CoSi2 (Fm-3m), single additional Ga atom, having taken the site of one Co, which it pushed off / LAK + defect scattering theory (remark: not checked against measurements; less reliable, as a host atom has left its site; probably only metastable against splitting into two defects) / residual resistivity in the dilute limit: 14.8 μΩ cm per at.%
NiSi2 (Fm-3m), P on Si's site near Si on Ni's site / PBEsol + defect scattering theory (remark: not checked against measurements; the real crystal may never be dilute in its defects) / residual resistivity in the dilute limit: 20.2 μΩ cm per at.%
Al3Cu2 (P-3m1), Cl at a vacancy of Cu near Cu on Al's site, replacing one 2d Al atom / PBEsol + defect scattering theory (remark: not checked against measurements) / residual resistivity in the dilute limit (averaged over directions): 29.1 μΩ cm per at.%
Al3Ti (I4/mmm), Cl on Al's site near Al on Ti's site, D022 structure / r2SCAN + defect scattering theory (remark: not checked against measurements) / residual resistivity in the dilute limit (averaged over directions): 40.6 μΩ cm per at.% / residual resistivity in the dilute limit (along a): 35.3 μΩ cm per at.% / residual resistivity in the dilute limit (along c): 51.2 μΩ cm per at.%
RhSi (P213), pair made of a vacancy on the rhodium sublattice and a carbon interstitial, in a hole beside the vacant site / RPBE + defect scattering theory (remark: not checked against measurements; only the initial slope, as a whole at.% may add far less) / residual resistivity in the dilute limit: 561 μΩ cm per at.%
ZrAl3 (Pm-3m), pair made of a vacancy on the zirconium sublattice and a nitrogen interstitial / RPBE + defect scattering theory (remark: not checked against measurements) / residual resistivity in the dilute limit: 19.9 μΩ cm per at.%